Calculated properties

[r2SCAN+rVV10] In₃Tl₅Se₈ (space group P4̄2m, No. 111): volume = 28.0 Å³/atom
[DFT (r2SCAN)] VNaKF₆ (space group P4/nmm, No. 129): density = 2.69 g/cm³, energy above competing phases = 1 meV/atom, cohesive energy = 4.52 eV/atom